{"formula": "gaseous Ag(MeCp)", "case": "name: (methylcyclopentadienyl)silver", "xc": "binary-encounter-Bethe (BEB) theory on Hartree-Fock orbitals with an ωB97M-V threshold", "remark": "not checked against measurements; Hartree-Fock's electronic state may differ from DFT's", "electron-impact ionization rate constant (Maxwellian EEDF, Te = 2 eV) [m³/s]": 1.7e-15, "electron-impact ionization rate constant (Maxwellian EEDF, Te = 3 eV) [m³/s]": 8.5e-15, "electron-impact ionization rate constant (Maxwellian EEDF, Te = 5 eV) [m³/s]": 3.8e-14, "electron-impact ionization rate constant (Maxwellian EEDF, Te = 10 eV) [m³/s]": 1.6e-13}
{"formula": "rearranged form of bare β-Si3N4(0001), after replacing 2 N by 3 O at 2.7 places per nm²", "case": "reaction 2 N(surface) + 3/2 O2(g) → 3 O(surface) + N2(g), 1.50 nm^2 surface supercell", "xc": "r²SCAN+rVV10", "remark": "not checked against measurements; a rebuilt layer, which a real surface needn't reach; its edge-sharing tetrahedra may be unusually reactive", "mean ΔE_rxn from zero up to this coverage [eV]": -11.11}